At the r2SCAN level, a neutral Ni vacancy in CoPt2Ni (P2/m) (32-atom cell, from the pure elements) (remark: doubtful: it includes the strain energy of another functional's geometry) shows an E$_{form}$ of 1.1 eV. According to LDA, a neutral S-on-Se antisite (S$_{\mathrm{Se}}$) in ZrSSe (P3m1) (27 atoms per supercell, pure elements as reference) (remark: doubtful: it includes the strain energy of another functional's geometry) has an E$_{form}$ of -0.5 eV. According to PBE+D3, the neutral In vacancy (V$_{\mathrm{In}}$) (site 1 of 2) in ordered In$_{0.5}$Ga$_{0.25}$Al$_{0.25}$N (I$\bar{4}$) (biaxially strained by +1.5% in the (001) plane, supercell of 32 atoms, pure-element chemical potentials) (remark: doubtful: it includes the strain energy of another functional's geometry) has an E$_{form}$ of 5.8 eV. According to PBEsol, a neutral In-on-Ga antisite (In$_{\mathrm{Ga}}$) in Li$_3$InGa (R3m) (35 atoms per supercell, pure elements as reference) has an E$_{form}$ of 0.0 eV.